Al$_{3}$Hf (I4/mmm, #139), unsupported 1.88-nm-thick nanosheet with (101) faces, made, tI8 D0₂₂ lattice, 21-layer slab cut 0.90 Å above the next Al layer, Al termination top and bottom; DFT (r2SCAN) (remark: partly reconstructed from the ideal cut); separation of atomic planes 1 and 2 from the top after relaxation: 0.809 Å; separation of atomic planes 2 and 3 from the top after relaxation: 0.725 Å; separation of atomic planes 3 and 4 from the top after relaxation: 1.056 Å